DFT results

HoYCl6 (No. 22), (110) face by r2SCAN+rVV10 → ΔE_ads(CO) with the XC functional of this run -0.68 eV
NaAlS2 (No. 186), P-on-S substitution by HSE06 → donor level below the CBM (HSE06) 1.55 eV
lithium stannate (No. 12) by r2SCAN → shear modulus 57.7 GPa, elastic modulus 145 GPa
CoAuO2 (No. 194) by r2SCAN → magnetization M 0.00 μ_B/atom
MnCu5Be2 (I4/mmm) by r2SCAN → mean atomic volume 10.9 Å³ per atom
Lu2Pd (No. 139) by r2SCAN → magnetization M 0.00 μ_B/atom
CrB-type YSi (Cmcm) by r2SCAN → density 4.47 g cm⁻³, formation energy with respect to competing phases -77 meV per atom, crystal binding energy relative to isolated atoms 5.29 eV per atom, density of states at the Fermi energy 0.48 per eV per atom; vs lab value: density 4.515 g/cm³ (X-ray)
RbBaPt4 (No. 216), (311) face by PBE → surface energy 0.80 J/m2
LaIr3 (No. 221), (221) face, another termination by PBE → surface energy 1.01 J/m2
calcium amide (No. 141), (101) face by r2SCAN+rVV10 → surface energy 0.33 J/m2
tantalum-doped WS2 containing 30 mol% MoS2, with a dopant concentration of 10^20.7 cm⁻³, after growth in 10^−2 bar of hydrogen at 1100 °C and anion share 0.75 followed by annealing at 500 °C by HSE06 with charged-cell correction (remark: hydrogen from H2 or its compound with the anion, whichever gives it the lower chemical potential) → acceptor energy level 0.185 eV
SbAsSe3 (No. 14) by HSE06 → calculated Eg^dir 1.82 eV